1. InN3Sc2 (P-3m1, no. 164), Al_In defect, 1/6 substitution: PW91 (remark: doubtful: it includes the strain energy of another functional's geometry) substitutional energy -2.46 eV
2. AlC2V (P3m1, no. 156): DFT (PBEsol) a 3.397 Å, lattice parameter c 8.369 Å
3. CoCu2Ti (P4mm, no. 99), (110) surface, thickness t = 4.3 Å: DFT (PBEsol) density of states within about 0.2 eV of the Fermi energy 0.629 states/eV per atom
4. GaLi2Pt (F-43m, no. 216), (110) surface, thickness t = 6.3 Å: DFT (PBEsol) surface energy 1.09 J/m²
5. tetragonal strontium titanate, (100) surface, thickness t = 8.3 Å: rigid-ion Morse (force field) (remark: doubtful) surface energy 1.62 J/m²
6. RuSe2 (Pa-3), (001) surface, 5.9 Å film: DFT (PBE) (remark: doubtful: it includes the strain energy of another functional's geometry) surface energy 0.92 J/m²
7. AgPS3 (C2/m, no. 12), (110) surface, thickness t = 11.3 Å: DFT (PBE) conduction band minimum below the vacuum level 4.28 eV
8. ordered Zr0.5Ti0.5Si (Pmn2_1, no. 31): DFT (r2SCAN) density of states within about 0.4 eV of the Fermi energy 0.344 states/eV per atom